Ca4Ir8As7 in P21/m, No. 11, (10-1) surface, outermost layer a half layer of As, subsurface As, Ir, Ca, Ir, Ir, 2 As, Ir, Ir, Ca, Ir, As, 2 As and Ca and, on the other side, outermost layer a half layer of As, subsurface CaIr / r2SCAN meta-GGA / averaged surface energy E_surf 1.05 J/m² / azimuthally averaged mean surface stress (tensile > 0) 0.2 N/m
FeAsS in P21/c, P on S's site / r2SCAN with HSE06 band edges / number of unpaired electrons (q = 0) 1 / number of unpaired electrons (q = -1) 0.00
ordered Hg0.5Cd0.5Te in P-4m2, No. 115, (001) surface, outermost layer a half layer of Hg, subsurface Te, from the bulk band edges / r2SCAN+rVV10 / valence band maximum below the vacuum level 5.12 eV
CdZnSe2 in Cm, interstitial Cd / r2SCAN+rVV10 with HSE06 band edges (remark: further charges may be stable) / (+2/0) level relative to the valence band maximum 1.76 eV / (+2/0) level's depth below the conduction band minimum 0.09 eV